Simulation summary

At the PET-OMAD-S (machine-learned potential) level, the neutral V_Pd defect (12-fold site) in AgPd7Se2 [No. 139] (relative to the pure elements, supercell of 30 atoms) shows a formation energy of 1.40 eV.
According to hybrid DFT (HSE06), the neutral Ga_Al defect in AlGa4As5 [No. 119] (relative to the pure elements, supercell of 50 atoms) (remark: doubtful: it includes the strain energy of another functional's geometry) has a formation energy of 0.32 eV.